Computed values

At the DD-r²SCAN + one-dimensional multiphonon theory with HSE06 coupling level, an oxygen monovacancy (VO) in HfO₂ (hafnium dioxide) in #29 (4-fold Hf-coordinated O site, mean distance 2.18 Å, total magnetic moment 1 μB for q = -1 and 0 μB for q = -2) (remark: such values missed their lab check badly, and real capture can be far faster) shows a direct non-radiative multiphonon capture cross-section for electrons at 300 K, defect initially in charge state -1 of 3e-17 cm².
At the HISS + one-dimensional multiphonon theory with HSE06 coupling level, an iridium interstitial (Irᵢ) in 4H-silicon carbide (spin magnetic moments of 1 and 0 μB in charge states +2 and +1, respectively, metastable in charge state +1) (remark: one charge is never the lowest (negative U); a lower electronic state was found; such values missed their lab check badly, and real capture can be far faster) shows a direct multiphonon hole capture cross-section at 300 K, charge state +1 of 2.4e-22 cm².
According to DD-r²SCAN + one-dimensional multiphonon theory with HSE06 coupling, gold incorporated on the gallium sublattice (AuGa) in GaN (gallium(III) nitride) (N↑ − N↓ equivalent to 1 μB at q = -1 and 0 μB at q = -2) (remark: depends on where the coupling is taken; such values missed their lab check badly, and real capture can be far faster) has a direct non-radiative multiphonon capture cross-section for electrons at 300 K, defect initially in charge state -1 of 1.6e-18 cm².
According to HSE06 + one-dimensional multiphonon theory, manganese incorporated on the silicon sublattice (MnSi) in beta-silicon nitride (N↑ − N↓ equivalent to 3 μB at q = 0 and 4 μB at q = -1) (remark: from an extrapolated curve; other routes probably dominate; such values missed their lab check badly, and real capture can be far faster) has a direct multiphonon hole capture cross-section at 300 K, charge state -1 of 8.2e-15 cm², a direct multiphonon hole capture cross-section at 150 K, charge state -1 of 1.3e-14 cm², a direct multiphonon hole capture cross-section at 450 K, charge state -1 of 7.7e-15 cm², a hole capture coefficient C_p at 300 K by direct multiphonon capture, initial charge state -1 of 9.5e-08 cm³/s and an E_a of the hole-capture cross-section σ_p(T) around 300 K (initial charge state q = -1) of -0.01 eV.